First-principles data

Crystal & Symmetry & System & Functional & Total energy per atom referenced to zero strain [meV per atom] & Mean in-plane stress σ_∥ (positive = tensile) [GPa] \\
\hline
Mg2Hg4SSe5 & P3m1 & -2% biaxial strain in the (0001) plane & DFT (r2SCAN) & 5.934 & -1.681 \\